When one Br atom on free-standing monolayer h-BN with a six-atom hole (one ring) whose 6 rim atoms each carry one H is calculated with r²SCAN+rVV10 (remark: r2SCAN+rVV10 missed the one such barrier measured; the atom probably desorbs more easily than it passes), the energy barrier for passing through the sheet from the landing site is 1.40 eV.